DFT results

Mg5Sr (P4/mmm, no. 123), neutral vacant Mg site (site 2 of 3), 54-atom cell by r2SCAN+SOC -> density of states within about 0.4 eV of the Fermi level 0.471 states/eV per atom
A15 Mo3Ge (Pm-3n, no. 223), Ge-site Co, 25% Co by N12 -> density of states within about 0.4 eV of the Fermi level 0.727 states/eV per atom, spin polarisation near the Fermi level -9.45 %, net spin moment of the cell 0.677 μB, largest spin moment on one atom 0.597 μB